With PBEsol on HSE06 geometries, we obtain for the H-Li pair (H_{i}–Li_{Ga}) in wurtzite GaN in #186 (charge +1, spin 1, about Cs symmetry, nucleus: Ga with 4 N at 1.93 to 1.95 Å, 1.95 Å from the atom with the most spin, mean of 2 alike, the higher in isotropic coupling's size of 2 such) a quadrupole coupling eQVzz/h of ⁶⁹Ga of 8.79 MHz and a net spin on the atom (in its Voronoi cell) of 0.000 electrons.